Computed values

Ti8InPb (P4/m); r2SCAN meta-GGA; V/N: 18.2 A^3/atom
Sr2FeH6 (Fm-3m); DFT (PBE); theoretical smallest direct band-gap energy E_g,dir: 1.33 eV
Fe3V3O10 (P-1); r²SCAN+U; theoretical VBM–CBM gap: 0.76 eV
YRh2B2C (I4/mmm), (112) facet; r2SCAN meta-GGA; work function: 4.26 eV
Nb2Os5SnB2 (P4/mbm); DFT (PBE); mass per unit volume: 15.27 g/cm3; signed distance to the hull of all other phases (positive above): 111 meV atom⁻¹; cohesion energy: 7.38 eV per atom; DOS at E_F: 0.45 per eV per atom
ordered Cs0.75K0.25Sn (Cmcm); r2SCAN meta-GGA; magnetization M: 0.00 μ_B/atom
Cs2AgCl4 (P4/mmm); r²SCAN+rVV10; magnetization M: 0.00 μ_B/atom
CrF3 (R-3c), transition: Néel; r²SCAN+U fit to orders, mean field; molecular-field Néel point (fit to ordered spin states): 31 K